* rhombohedral Sc₃CNCl₂ (R3m, No. 160): HSE06 computed min. direct gap 1.49 eV
* AgCuZnSiSe4 (I-4): HSE06 computed min. direct gap 1.92 eV, computed electronic band gap Eg with SOC included 1.87 eV, mass density 5.27 g/cc, energy above the convex hull of competing phases -6 meV/atom
* trigonal AlSiCN (P3m1, No. 156): HSE06 computed min. direct gap 4.93 eV
* monoclinic ordered Ba₀.₅Ca₀.₅SiN₂ (P2₁/c, No. 14): HSE06 computed min. direct gap 4.53 eV